First-principles data

GeBi2Te4 (space group R3m, No. 160) by rev-vdW-DF2 (remark: doubtful: the gap is so narrow that the bands may be inverted) => reciprocal of the direction-averaged inverse hole effective mass 0.218 mₑ
rock-salt PbTe (space group Fm-3m), (110) surface, 6.8 Å film by PBEsol => γ_surf 0.51 J/m^2
WS3 (space group P4/ncc, No. 130), nanosheet, 2 layers by r2SCAN+D3(BJ) => VBM depth below vacuum 5.97 eV
Au2InSb (space group P21/m), (100) surface, 11.2 Å film by PBE => γ_surf 0.35 J/m^2
beta-Ge3N4 (space group P63/m, No. 176), (0001) face, 7.7 Å film by PBE => VBM depth below vacuum 5.93 eV
NiPtSi (space group P-62m) by PBEsol => density ρ 12.10 g/cc, mean distance to the closest neighbouring atom 2.387 Å, lattice parameter a 6.441 Å, lattice constant c 3.230 Å, average distance d_avg from Pt to the 4 nearest atoms 2.379 Å, average distance d_avg from Ni to the 4 nearest atoms 2.548 Å
ordered ZrSe0.5Te1.5 (space group P3m1, No. 156), under -0.5% of biaxial strain in the (0001) plane by HSE06 => calculated energy separation between the highest filled and lowest empty states 0.041 eV
ordered Sn0.5Ge0.5S0.5Se0.5 (space group Pm, No. 6), nanosheet, 4 layers by HSE06 (remark: doubtful) => conduction band minimum below the vacuum level 4.08 eV
Fe2CoNi (space group Imm2, No. 44), (100) face, 4.9 Å film by LDA => net magnetic moment μ 1.99 μ_B/atom
Ni, (10-10) surface slab, about 9 Å thick, with Pt for the outermost Ni by revPBE => density of states within about 0.2 eV of the Fermi energy 1.703 states/eV per atom, spin polarization near E_F -67.55 %, maximum site-projected spin moment 0.748 μ_B
ordered AlAs0.125P0.875 (space group P3m1, No. 156) by GFN1-xTB (tight binding) => arithmetic mean of the Voigt and Reuss shear moduli 36.27 GPa, Hill-averaged Young's modulus 92.58 GPa, highest zone-center phonon frequency of the computed cell 384.1 cm-1, excess enthalpy over a mechanical mixture of P63mc AlAs and P63mc AlP -12.30 meV/atom, polycrystalline Poisson's ratio ν (Hill average) 0.276, empirical-model Hv 5.477 GPa
ZrSiC2 (space group P63mc, No. 186), (11-20) face, 8.2 Å film by revPBE => conduction band minimum below the vacuum level 2.36 eV
Pb6S5Se (space group P2/m, No. 10), (110) face, 3.7 Å film by PBE => γ_surf 0.41 J/m^2
Sc2Te3 (space group R-3m, No. 166), nanosheet, 2 layers by PBE+D3(BJ) => cleavage energy 0.45 J/m^2
Zr3N2 (space group R-3c, No. 167), (0001) face, 5.2 Å film by LDA (remark: doubtful: it includes the strain energy of another functional's geometry) => γ_surf 2.69 J/m^2
ordered In0.5Al1.5O3 (space group Cm, No. 8) by PBE => average distance d_avg from Al to the 4 nearest atoms 1.847 Å
Fe2CoPt (space group Cmcm, No. 63) by EAM (force field) => volume 11.6 Å³ per atom
Ge3Si3N8 (space group R3), neutral N vacancy (next to 2 Ge and 1 Si), 28-atom cell, from the pure elements by PBE => E_f 2.91 eV
AgCl (space group P63mc), (10-10) surface, 14.5 Å film by HSE06@PBE => calculated min. direct gap 2.752 eV; vs measured: bulk AgCl (Fm-3m): smallest direct gap 5.15 eV
PbGeSSe (space group Pmn21, No. 31), (100) face, 8.0 Å film by PBEsol => mean distance to the closest neighbouring atom 2.581 Å, vertical distance between the film's topmost and bottommost nuclei 6.295 Å, separation of the closest pair of atoms 2.387 Å
D019 YAl3 (space group P63/mmc), Ga substituting for Al, 1 in 18 by PBEsol => density of states within about 0.4 eV of the Fermi energy 0.333 states/eV per atom
SnPtS2Se2 (space group P3m1, No. 156), neutral Pt-on-S antisite defect (Pt(S)) (next to 3 Sn), 24-atom cell by HSE06@PBE => calculated max. energy gap near E_F 1.238 eV, calculated energy separation between the highest filled and lowest empty states 1.238 eV
Na2Zn2AsSb (space group P4mm), neutral Na interstitial, 24-atom cell by PBEsol => density of states within about 0.4 eV of the Fermi energy 0.132 states/eV per atom
ordered In0.4Al0.6Sb (space group Imm2, No. 44) by rev-vdW-DF2 => volume 32.5 Å³ per atom